compound; symmetry; case; functional; remark; E_surf [J/m2]; lab value
LaIn3; Pm-3m; (111) surface, 13.9 Å film; LDA; doubtful: it includes the strain energy of another functional's geometry; 0.89; -
epsilon-FeSi; P213; (001) surface, 8.8 Å film; optB86b-vdW; doubtful: it includes the strain energy of another functional's geometry; 2.75; -
(0001) HfC surface; P6_3/mmc; 9.3-Å-thick slab; WC; doubtful: it includes the strain energy of another functional's geometry; 1.81; HfC (phase not stated): mean surface energy = 1.825 J/m² (1773 K, multiphase equilibrium)
IrO2; P42/mnm; (001) surface, 7.9 Å film; WC; doubtful: it includes the strain energy of another functional's geometry; 2.83; -
(11-20) ScGaN2 surface; P3m1; 6.7-Å-thick slab; LAK; doubtful: it includes the strain energy of another functional's geometry; 1.49; -
HfZrO4; I41/a; (110) surface, 5.4 Å film; GGA-PBEsol; -; 1.79; -
(110) GaAlN2 surface; P4/mmm; 18.6-Å-thick slab; LDA; doubtful: it includes the strain energy of another functional's geometry; 1.55; -
(110) MgZnO2 surface; P4/mmm; 4.3-Å-thick slab; vdW-DF-C09; -; 1.23; -
(100) W2MoSi6 surface; C2/m; 11.7-Å-thick slab; r²SCAN; -; 2.61; -
(100) YSc2In3N6 surface; C2/m; 14.7-Å-thick slab; GGA-PBEsol; -; 2.20; -
(001) Mo3Ge2Si4 surface; C2/m; 12.4-Å-thick slab; GGA-PBE; -; 1.75; -
(001) TiVSi4 surface; P2/c; 8.7-Å-thick slab; MS2; doubtful: it includes the strain energy of another functional's geometry; 2.06; -
delta′-NbN; P63/mmc; (10-10) surface, 7.7 Å film; GGA-PBE; -; 2.15; -
(110) cubic TiH2 surface; -; 10.9-Å-thick slab; PET-MAD-S 1.6 (machine-learned potential); -; 1.55; -
β-tin-type InSb; I-4m2; (100) surface, 11.6 Å film; GGA-PBE; -; 0.27; -
Si3C2Ge; C2221; (110) surface, 9.1 Å film; PW91; doubtful: it includes the strain energy of another functional's geometry; 1.12; -